r2SCAN run on monoclinic hafnia (P2_1/c), S_{O}–Li_{i} center (remark: some electrons of S_O–Li_i(0) may be the host's own; a level of S_O–Li_i may be missing) finished: pairing energy (isolated defects minus complex) for S_{O}× + Li_{i}× ⇌ (S_{O}-Li_{i})× = 0.23 eV